First-principles data

complex of one oxygen vacancy and 2 fluorine atoms near the interface of Al2O3 on Al0.25Ga0.75N(0001), 0.8 Å into the amorphous Al2O3 from interface 1, the Ga face, (0001), of Al0.25Ga0.75N against Al2O3
functional: HISS
remark: one site in one model; a nearby site is lower; a lower state of another sort isn't counted; a lower structure may be missing; not checked against measurements
passivation energy ΔE_pass w.r.t. molecular F2 at E_F − E_VBM = E_g/2 in Al0.25Ga0.75N (< 0 if exothermic): -8.00 eV
passivation reaction energy (negative if exothermic) from 2 HF, releasing H2 (Fermi level at mid-gap of Al0.25Ga0.75N): -1.92 eV

Al on Ga's site with added F near the interface of amorphous HfO2 on amorphous InGaZnO4, 6.4 Å into the amorphous InGaZnO4 from interface 1
functional: DFT-r2SCAN
remark: one site in one model; not checked against measurements
ΔE_pass relative to F2 molecules, E_F at mid-gap of a-InGaZnO4 (negative = exothermic): -2.07 eV
energy change on passivation from HF, evolving 1/2 H2, with the Fermi level at midgap of amorphous InGaZnO4 (exothermic < 0): 0.75 eV

V_O–2F complex near the Si4O5N2/Si(001) interface, 4.7 Å into the amorphous Si4O5N2 from interface 1
functional: HISS
remark: one site in one model; the defect moves or rebonds away from this site; its rebonding leaves an atom further out short of a bond; its depth differs with its charge; not checked against measurements
passivation energy E_pass vs. molecular F2 (E_F = E_v + E_g/2 of Si, exothermic if negative): -11.70 eV
passivation reaction energy (negative if exothermic) from 2 HF, releasing H2 (Fermi level at mid-gap of Si): -5.62 eV

O vacancy with added F near the amorphous La2O3/amorphous SiO2 interface, 2.4 Å into the amorphous La2O3 from interface 1
functional: HISS
remark: one site in one model; a lower structure may be missing; not checked against measurements
ΔE_pass relative to F2 molecules, E_F at mid-gap of a-La2O3 (negative = exothermic): -5.42 eV
energy change on passivation from HF, evolving 1/2 H2, with the Fermi level at midgap of amorphous La2O3 (exothermic < 0): -2.38 eV

Si dangling bond with N_3 back-bonding and an added F, near the Si3N4-on-GaN(1-100) interface, 5.0 Å into the amorphous Si3N4 from interface 2
functional: DFT-HSE06
remark: one site in one model; the site was built around H, so may be tight; a lower structure may be missing; not checked against measurements
passivation energy ΔE_pass w.r.t. molecular F2 at E_F − E_VBM = E_g/2 in GaN (< 0 if exothermic): -3.40 eV
ΔE_r of passivation by HF releasing 1/2 H2 (ΔE_r < 0 exothermic), E_F = midgap of GaN: -0.50 eV

V_O–2F complex near the a-SiO2/monolayer MoS2 interface, 1.8 Å into the amorphous SiO2 from interface 1
functional: HISS
remark: one site in one model; not checked against measurements
energy of the passivation reaction with F2 molecules as the atom reservoir, Fermi level at the mid-gap of monolayer MoS2, exothermic < 0: -10.56 eV
passivation reaction energy (negative if exothermic) from 2 HF, releasing H2 (Fermi level at mid-gap of monolayer MoS2): -4.48 eV

nitrogen dangling bond with two Si neighbours and one Al neighbour plus an added F atom, near the interface of Si3N4 grown on the polar faces of Al0.25Ga0.75N, 1.1 Å into the amorphous Si3N4 from interface 1, the metal face, (0001), of Al0.25Ga0.75N against Si3N4
functional: HISS
remark: one site in one model; the site was built around H, so may be tight; a lower structure may be missing; the passivant doesn't stay bonded at the defect; the defect moves or rebonds away from this site; not checked against measurements
passivation energy ΔE_pass w.r.t. molecular F2 at E_F − E_VBM = E_g/2 in Al0.25Ga0.75N (< 0 if exothermic): -1.28 eV
ΔE_r of passivation by HF releasing 1/2 H2 (ΔE_r < 0 exothermic), E_F = midgap of Al0.25Ga0.75N: 1.76 eV

near-interface O vacancy complexed with 2 F atoms at o-HfO2(100)/a-SiO2, 0.7 Å into the orthorhombic HfO2 from interface 1
functional: DFT-HSE06
remark: one site in one model; a lower state of another sort isn't counted; includes a wider rearrangement of the stack; not checked against measurements
passivation reaction energy (negative if exothermic) exchanging atoms with F2 molecules, Fermi level at mid-gap of orthorhombic HfO2: -7.01 eV
passivation reaction energy (negative if exothermic) from 2 HF, releasing H2 (Fermi level at mid-gap of orthorhombic HfO2): -1.20 eV